Compound  Symmetry  System  Theory  Remark  Largest atomic spin magnetic moment [Bohr magnetons]
U<sub>2</sub>N<sub>2</sub>ICl  P4mm  -  HSE06 hybrid DFT  -  1.954
Gd<sub>2</sub>Bi<sub>2</sub>S<sub>3</sub>O<sub>3</sub>  Cm  -  DFT (PBEsol)  -  6.770
AlNbO<sub>4</sub>  F-43m  P<sub>O</sub>, 1 out of 16  HSE06 hybrid DFT  doubtful: differences from other cells or methods may come from unequal k-meshes, smearings or other settings  0.354
majindeite (Mg<sub>2</sub>Mo<sub>3</sub>O<sub>8</sub>)  -  Fe<sub>Mg</sub> (4-fold site), 1 out of 4  r²SCAN+rVV10  doubtful: this method may have relaxed the cell to another structure than the given one  3.645
CaSc2MoO6  R3  H substituting for O (4-fold site), 1 in 24  DFT (PBEsol)  doubtful: two programs disagree under PBEsol  1.353
BaFeN<sub>3</sub>(010)  C2/m  film thickness 4.4 Å  HSE06 hybrid DFT  -  1.764
LiCrSe<sub>2</sub>  -  (11-20)-oriented film, ~7 Å slab cut parallel to {110} of the cubic parent structure, with Na occupying the outermost Li sites  HSEsol  -  3.179
In<sub>2</sub>Ga<sub>5</sub>AlP<sub>8</sub>  P3m1  neutral v<sub>Ga</sub> (site 4 of 5), 48-atom host supercell  r2SCAN meta-GGA  -  0.418
Y<sub>15</sub>AuO<sub>24</sub>  R-3  -  r2SCAN meta-GGA  -  0.875
GdOCl  P4/nmm  (100) surface, 9.7 Å film  HSE06 hybrid DFT  -  6.850
H<sub>2</sub>MnP<sub>2</sub>O<sub>7</sub>  C2/c  -  DFT (PBEsol)  -  4.246
CsSmS<sub>2</sub>  R-3m  -  HSE12s  -  5.046
Li<sub>2</sub>MnF<sub>5</sub>  C2/c  -  DFT (PBEsol)  -  3.312
MgO<sub>2</sub>  Pa-3  As<sub>Mg</sub>, 1 out of 16  DFT (PBEsol)  doubtful: the cell's symmetry or starting geometry may have kept it from a lower structure  0.060
hexagonal perovskite Ba<sub>5</sub>Ta<sub>4</sub>O<sub>15</sub>  -  Gd<sub>Ba</sub> (site 1 of 3), 1 out of 5  HSE06 hybrid DFT  doubtful  6.981
Mn<sub>2</sub>CoAl  F-43m  -  N12  -  2.479
Cs<sub>2</sub>KNiF<sub>6</sub>(110)  Fm-3m  film thickness 9.4 Å  HSE06 hybrid DFT  -  2.331
Y<sub>6</sub>CoI<sub>10</sub>  P-1  -  r2SCAN meta-GGA  -  0.485
BaNiSe2O8  R-3  -  r²SCAN+rVV10  -  1.714
Ca<sub>4</sub>FeO<sub>5</sub>  I4/m  -  HSE06 hybrid DFT  -  3.683
V<sub>3</sub>PO<sub>7</sub>  -  (11-20)-oriented film, roughly 8 angstroms thick, using the ordered phase's crystallographic axes  r2SCAN meta-GGA  -  2.041
K<sub>2</sub>HTiF<sub>7</sub>  P2<sub>1</sub>/m  S<sub>F</sub> (site 2 of 5), 1 out of 28  DFT (PBEsol)  doubtful: the result may have an error that comes from the set-up or the analysis  0.409
MnSe<sub>2</sub>O<sub>5</sub>(001)  C2/c  film thickness 7.6 Å  HSE06 hybrid DFT  -  4.445
TiVO3  R32  -  TM  -  1.891